compound; method; work of separation W_sep [J m⁻²]; shortest nearest-neighbour distance across the interface [angstrom]; interface dipole Δ [eV]
Fm-3m CaS(100) on R-3m KHoS2(0001); r2SCAN+rVV10; 0.198; 3.14; 0.375